* Sr2Au3ZnGe4 (space group P-4m2): r²SCAN colour CIELAB (L*) 73, colour CIELAB (a*) 1, colour CIELAB (b*) -2, colour CIELAB (C*) 3
* Nb2MoIr (space group P4/mmm): r²SCAN colour CIELAB (L*) 84, colour CIELAB (a*) 1, colour CIELAB (b*) 7, colour CIELAB (C*) 7
* Ni3GeAs (space group Pmmn): r²SCAN colour CIELAB (L*) 74, colour CIELAB (a*) 2, colour CIELAB (b*) 9, colour CIELAB (C*) 9
* MgHf6In (space group P4/mmm): r²SCAN colour CIELAB (L*) 81, colour CIELAB (a*) -1, colour CIELAB (b*) 6, colour CIELAB (C*) 6
* Y2Pd2Si3 (space group Cmcm): r²SCAN colour CIELAB (L*) 75, colour CIELAB (a*) 0.00, colour CIELAB (b*) 3, colour CIELAB (C*) 3
* ordered ThSb0.5As0.25P0.25 (space group P2/m): r2SCAN+rVV10 colour CIELAB (L*) 63, colour CIELAB (a*) -5, colour CIELAB (b*) -6, colour CIELAB (C*) 7
* Ni8RhS8 (space group Fm-3m): r²SCAN colour CIELAB (L*) 80, colour CIELAB (a*) -4, colour CIELAB (b*) 5, colour CIELAB (C*) 6
* Sc4IrAl12 (space group Im-3m): r²SCAN colour CIELAB (L*) 81, colour CIELAB (a*) -3, colour CIELAB (b*) 2, colour CIELAB (C*) 4
* Hf4AuPN2 (space group P-6m2): r²SCAN colour CIELAB (L*) 80, colour CIELAB (a*) -2, colour CIELAB (b*) 13, colour CIELAB (C*) 13
* Pd3Zn8 (space group C2/m): r²SCAN colour CIELAB (L*) 82, colour CIELAB (a*) 2, colour CIELAB (b*) 6, colour CIELAB (C*) 7
* CaRh2IrC (space group P4/mmm): r²SCAN colour CIELAB (L*) 80, colour CIELAB (a*) 2, colour CIELAB (b*) 4, colour CIELAB (C*) 4
* Hf4Co4Si7 (space group I4/mmm): r²SCAN colour CIELAB (L*) 73, colour CIELAB (a*) 1, colour CIELAB (b*) 0.00, colour CIELAB (C*) 1